Q: What does DFT-PBEsol give for Cr2CoGe (space group F-43m) (remark: doubtful)?
A: The net magnetization is 0.26 μ_B/atom.

Q: What does rMS-RPBEl give for hexagonal CuCoAl (space group P-62m, no. 189)?
A: The D(E) averaged from about 0.2 eV below to about 0.2 eV above EF is 0.425 states/eV per atom, the degree of spin polarisation around EF is -11.65 % and the largest on-site spin moment is 1.343 Bohr magnetons.

Task: estimate the TPSS result for Zr2Co2Sn (space group P4/mbm).
Answer: D(E) averaged from about 0.2 eV below to about 0.2 eV above EF 0.782 states/eV per atom

Task: estimate the TPSS result for monoclinic Ba2SrIn2As4 (space group C2/m, no. 12).
Answer: computed minimum direct band gap 0.367 eV

Q: What does MACE-MPA-0 (machine-learned potential) give for Gd6GeTe3Se2 (space group C2/m) (remark: not the ground state)?
A: The B0 is 58 GPa.

Q: What does DFT-PBEsol give for Ru7Co3 (space group P-6m2)?
A: The mean atomic volume is 12.5 Å3/atom.

Task: estimate the SevenNet-l3i5 (machine-learned potential) result for tetragonal SrY2F8 (space group P4/mmm, no. 123).
Answer: Hill-averaged shear modulus GH 37.28 GPa, Hill-averaged Young's modulus 94.86 GPa, elastic tensor component C11 148.2 GPa, elastic tensor component C12 49.81 GPa, elastic tensor component C13 33.33 GPa and elastic tensor component C33 107.1 GPa

Q: What does DFT-PBEsol give for CuNb2O6 (space group C2/m) (remark: not the ground state; doubtful: the gap is so narrow that the bands may be inverted)?
A: The me* is 2.19 mₑ.

Task: estimate the DFT-PBEsol result for tetragonal ScPt5In2 (space group I4/mmm, no. 139) (-0.75% biaxial strain parallel to (001)).
Answer: D(E) averaged from about 0.2 eV below to about 0.2 eV above EF 0.317 states/eV per atom, strain-induced change in total energy 1.246 meV/atom and avg. in-plane stress (+ = tension) -1.580 GPa

Task: estimate the SG4 result for tetragonal Co6LiZnGa4 (space group I4/mmm, no. 139) (+1% biaxial strain parallel to (100)).
Answer: D(E) averaged from about 0.4 eV below to about 0.4 eV above EF 0.920 states/eV per atom

Task: estimate the DFT-HSE06 result for BiNbO4 (space group Cmc21) (+0.75% biaxial strain in the (001) plane).
Answer: cell parameter a 3.922 angstrom, cell parameter along the b axis 15.26 angstrom, lattice constant c 5.627 angstrom, mass per unit volume 7.214 g/cm3, average nearest-neighbor distance ⟨dNN⟩ 2.003 angstrom and minimum first-shell distance around O 1.835 angstrom
As measured, unstrained BiNbO4 (phase not stated) has a density of 7.297 g/cm³ (from XRD lattice parameters).

Q: What does PET-MAD-S 1.6 (machine-learned potential) give for anti-CdI2-type Ta2C?
A: The Hill-averaged shear modulus GH is 123.7 GPa, the Hill-averaged Young's modulus is 317.9 GPa, the elastic tensor component C11 is 430.0 GPa, the elastic tensor component C12 is 138.8 GPa, the elastic tensor component C13 is 156.3 GPa and the elastic tensor component C33 is 461.5 GPa.

Q: What does PET-OMAD-S (machine-learned potential) give for WMo15 (space group Pm-3m) (remark: without LO-TO splitting)?
A: The highest Γ-point phonon frequency is 258 1/cm.

Q: What does DFT-r2SCAN give for orthorhombic La4SbSe2S (space group Fmmm, no. 69)?
A: The D(E) averaged from about 0.4 eV below to about 0.4 eV above EF is 0.536 states/eV per atom.

Task: estimate the HSE06+BSE result for RbLi2BrCl2 (space group Immm) (+1.6% uniaxial strain along [010]).
Answer: binding energy Eb of the lowest-energy direct exciton 0.885 eV, E_opt (first bright exciton) 5.180 eV and refractive index at 589 nm including excitonic effects 1.826

Q: What does DFT-PBEsol give for orthorhombic GaIn3AlN5 (space group Imm2, no. 44)?
A: The Hill-averaged shear modulus GH is 69.12 GPa, the Hill-averaged Young's modulus is 180.7 GPa, the Voigt-Reuss-Hill Poisson ratio ν_VRH is 0.307, the empirical-model Hv is 10.44 GPa and the longitudinal wave velocity of the polycrystalline aggregate is 6.287 km s⁻¹.